r2SCAN run on dititanium nitride (P42/mnm), C interstitial migration, at rest C takes a site of N and pushes that atom out, at the highest saddle for diffusion along [001], C next to 4 Ti finished: shortest C-Ti distance = 2.02 Å, distance of C from the nearest ideal Ti site = 1.93 Å, length of C's hop = 1.51 Å